First-principles data

| Formula | Space group | System | Theory | Remark | Result | experimental value |
|---|---|---|---|---|---|---|
| Ga2HgS2 | R-3m | - | r²SCAN+rVV10 | - | shear modulus 16 GPa; Young's modulus 40 GPa | - |
| vanadium dioxyfluoride (VO2F) | Cc | - | r2SCAN | - | electronic part of the relative permittivity (εel) 4.79; min. optical phonon freq. (Γ point) 72 cm⁻¹; highest phonon frequency at Γ with the non-analytical term correction 1054 cm⁻¹; average frequency ω_avg of the polar lattice vibrations 161 cm⁻¹ | - |
| Ag2ZnSnS4 | Pc | temperature: 300 | r²SCAN+rVV10 | - | c-axis lattice thermal conductivity at room temperature from the Boltzmann transport equation with r2SCAN 0.69 W m⁻¹ K⁻¹ | - |
| ZnRh2Te4 | Fd-3m | - | HSE06 | - | calculated minimum direct energy gap 0.98 eV | - |
| Zr2BP | P63/mmc | - | PBEsol | - | ρ_calc 5.71 g/cm3; E_compound − E_competing phases 252 meV/atom; density of states at the Fermi level 0.25 per eV per atom | - |
| silicon telluride (Si2Te3) | P6_3/mmc | - | vdW-DF-cx | - | ρ_calc 5.62 g/cm3; E_compound − E_competing phases 23 meV/atom; density of states at the Fermi level 0.25 per eV per atom | Si2Te3 (P-31c): density = 4.39 g/cm³ |
| HfPd2S6 | P3m1 | - | r²SCAN+rVV10 | - | ρ_calc 5.42 g/cm3; E_compound − E_competing phases 81 meV/atom; cohesive energy 4.54 eV per atom | - |
| ordered Mg0.5Hg0.25Cd0.25S(010) | Pmn2_1 | - | r2SCAN | - | ionisation energy 6.56 eV | - |
| LiCu2Bi8Sb | P3m1 | - | r²SCAN+rVV10 | - | ρ_calc 8.96 g/cm3; cohesive energy 2.76 eV per atom; density of states at the Fermi level 0.147 per eV per atom | - |
| TcRuSi | Pnma | spin-orbit: if heavy | r²SCAN with the coupling to phonons | - | r2SCAN electronic specific heat coefficient γ, including any spin-orbit correction 11.44 mJ/(mol K²) | - |
| MoNbTiSb2Te5 | Cm | - | r²SCAN+rVV10 | - | bulk modulus B 98 GPa | - |
| GaAuZn2Te4(101) | I-42m | - | r²SCAN+rVV10 | perhaps lowered by a distortion | specific surface energy 0.45 J/m² | - |
| AlBe16Pd4Li3 | R3m | - | r2SCAN | - | E_form -0.30 eV per atom | - |
| half-Heusler HfCoSb | F-43m | (110) surface, no spin | r2SCAN | - | ionisation energy 4.11 eV | - |
| Al2CTe | I-42d | - | HSE06 | - | E_form -0.25 eV per atom | - |
| Ni5K3O10 | Cm | - | r²SCAN+U | - | shear modulus 36 GPa; Young's modulus 97 GPa | - |